According to PBEsol, the band of the torsion of OH bonded to Si (one mode per cell) at the reacting site before the step O-HfCl(OH)2* + H2O → O-Hf(OH)3* + HCl (earlier: HfCl4 binds at O-H and loses Cl as HCl, then H2O replaces the grafted group's Cl with OH, releasing HCl (twice)) on (101) surface of α-cristobalite SiO$_{2}$ with 4.9 Q³ silanols/nm² (1.6 nm² cell) (remark: not checked against measurements; rough, from few k-points) has a sum of the two in-plane components of the infrared intensity per cell of 160 km/mol.
According to PBEsol, the band of the rock of NH2 bonded to Si (the higher in wavenumber of 2 such; 2 modes per cell) at the reacting site after the step N-H* + HfCl4 → N-HfCl3* + HCl on NH$_{2}$/NH-terminated β-Si$_{3}$N$_{4}$(10-10) (4.5 NH$_{2}$ nm⁻², 4.5 NH nm⁻²) (1.3 nm² cell) (remark: not checked against measurements; the product may have lower forms) has an out-of-plane IR intensity per cell of 0.8 km/mol.
According to r2SCAN+rVV10, the band of the O-H stretch of weakly hydrogen-bonded OH bonded to two Al (the lower in wavenumber of 2 such; one mode per cell) at the reacting site before the step O-SiMe3* + ZnEt2 → O-ZnEt* + SiMe3Et (earlier: SiMe3(NMe2) binds at O-H and loses NMe2 as HNMe2) on hydroxyl-covered (0001) face of alpha-Al$_{2}$O$_{3}$ with 15.3 bridged OH groups/nm² (1.4 nm² cell) (remark: not checked against measurements) has an out-of-plane IR intensity per cell of 14 km/mol.
According to PBEsol, the band of the Ge-B stretch of BH2 bonded to Ge and Si (mixed with the bend of SiH bonded to B and two Si; skeletal bend at SiH bonded to B and two Si; the lower in wavenumber of 2 such; one mode per cell) at the reacting site after the step BH3(g) → BH2* + H* (at the two atoms of one dimer (bare Si and bare Ge)) on otherwise H-covered Si(001)-2×1 (2.4 nm² cell) (remark: not checked against measurements; other bonds also changed, which the equation doesn't show; the product may have lower forms; rough, from few k-points) has a sum of the two in-plane components of the infrared intensity per cell of 71 km/mol.
At the PBEsol level, the band of the bend of OH bonded to two Zn (mixed with the bend of OH bonded to Ga and In; the lower in wavenumber of 2 such; one mode per cell) at the reacting site before the step O-H* + O-SiH2(NEt2)* → (O)2SiH2* + HNEt2 (earlier: SiH2(NEt2)2 binds at O-H and loses NEt2 as HNEt2) on amorphous InGaZnO$_{4}$ with 6.9 OH/nm² (1.2 nm² cell) (remark: not checked against measurements; one small patch, and a learned potential made the glass; rough, from few k-points) shows a sum of the two in-plane components of the infrared intensity per cell of 91 km/mol.
At the PBEsol level, the band of the twist of CH2 bonded to C and Ga (mixed with the rock of CH3 bonded to C; the higher in wavenumber of 2 such; one mode per cell) at the reacting site after the step O-H* + GaEt3 → O-GaEt2* + C2H6 on HfO$_{2}$(-111) (monoclinic, hydroxylated, terminal OH 2.3/nm², bridging OH 2.3/nm²) (1.3 nm² cell) (remark: not checked against measurements; the product may have lower forms; rough, from few k-points) shows a sum of the two in-plane components of the infrared intensity per cell of 1.3 km/mol.
At the r2SCAN+rVV10 level, the band of the antisymmetric Mo-B stretch of B bonded to four Mo (mixed with the antisymmetric stretch of H bonded to B and Mo; one mode per cell) at the reacting site after the step BH3 → BH2* + H* on bare Mo(110) surface (1.1 nm² cell) (remark: not checked against measurements; the product may have lower forms) shows an out-of-plane IR intensity per cell of 0.0 km/mol.
According to r2SCAN+rVV10, the band of the C-O stretch of O bonded to C and two W (the lower in wavenumber of 2 such; one mode per cell) at the reacting site after the step Mo(CO)6 → Mo(CO)5* + CO* on bare W(110) surface (1.1 nm² cell) (remark: not checked against measurements; the product may have lower forms) has an out-of-plane IR intensity per cell of 0.8 km/mol.